DFT results

Compound  Space group  Method  Mean free path of electrons at 300 K in r2SCAN [nm]
LaZn2Al2  I4/mmm  phonons alone in r²SCAN, at 300 K  13.5
Sr2GeC3H2  R-3m  phonons alone in r²SCAN, at 300 K  14.8
RbRu2P2  I4/mmm  phonons alone in r²SCAN, at 300 K  10.1
ThS  P63/mmc  phonons alone in r²SCAN, at 300 K  5.7
Y3AlBr3  Pm-3m  phonons alone in r²SCAN, at 300 K  15.1
LiMgRhZn  F-43m  phonons alone in r²SCAN, at 300 K  15.6
Ti2SiN  P63/mmc  phonons alone in r²SCAN, at 300 K  10.4
HfGeS  P4/nmm  phonons alone in r²SCAN, at 300 K  19.0
shandite (Ni3Pb2S2)  -  phonons alone in r²SCAN, at 300 K  7.2
rhenium trioxide (ReO3)  P6322  phonons alone in r²SCAN, at 300 K  13.9
Zr2AsPo2  R-3m  phonons alone in r²SCAN, at 300 K  4.7
CaYCdTl  F-43m  phonons alone in r²SCAN, at 300 K  13.1
HfSiS  P4/nmm  phonons alone in r²SCAN, at 300 K  28.0
La2RhSn4  Amm2  phonons alone in r²SCAN, at 300 K  3.2
TaSiTe  P4/nmm  phonons alone in r²SCAN, at 300 K  7.7
LaAlSn2  Cmcm  phonons alone in r²SCAN, at 300 K  4.3
Hf2GeTe2  R-3m  phonons alone in r²SCAN, at 300 K  13.7
Ti3CdN  Pm-3m  phonons alone in r²SCAN, at 300 K  3.0
HfTi2Os3  P4/mmm  phonons alone in r²SCAN, at 300 K  58.7
KHg2  Imma  phonons alone in r²SCAN, at 300 K  3.7
Lu2PtN2  I4/mmm  phonons alone in r²SCAN, at 300 K  31.8
CaTl2  P63/mmc  phonons alone in r²SCAN, at 300 K  9.4
LiPdH  P4/mmm  phonons alone in r²SCAN, at 300 K  16.4
HfZrAu  I4mm  phonons alone in r²SCAN, at 300 K  8.7
L12 ScAl3  Pm-3m  phonons alone in r²SCAN, at 300 K  22.5
OsRhAl2  I4/mmm  phonons alone in r²SCAN, at 300 K  31.2
Sr2Au  I4/mmm  phonons alone in r²SCAN, at 300 K  10.6
LuPd2Au  P42/mmc  phonons alone in r²SCAN, at 300 K  45.9
RbReO3  Pm-3m  phonons alone in r²SCAN, at 300 K  14.3
CoAlSb  F-43m  phonons alone in r²SCAN, at 300 K  11.7
Mg2Cu2GeSi  P4mm  phonons alone in r²SCAN, at 300 K  15.8
Rh3PtP2  P-4m2  phonons alone in r²SCAN, at 300 K  36.4